Simulation summary

With Stillinger-Weber (force field), we obtain for CdZn5S5Se (space group P3m1) (-2% biaxial strain in the (11-20) plane) an E(ε) − E(0) of 7.637 meV atom⁻¹ and an avg. in-plane stress (+ = tension) of -3.001 GPa.
With PBE+D3(BJ), we obtain for GaCl (space group R-3m) a volume of 25 Å^3/atom.